A Nb-on-Ta substitution (Nb_Ta) in As1 Si1 Ta1 (space group P4/nmm, No. 129) (1 in 8) was studied in DFT-PBEsol, where its substitution energy E_sub equals -0.30 eV.
An Ag-on-Pd substitution (Ag_Pd) (next to 4 Au and 8 Pd) in MgPd₆Au intermetallic (space group P4/mmm, No. 123) (1 in 24) was studied in DFT-PBEsol, where its substitution energy E_sub equals 0.04 eV.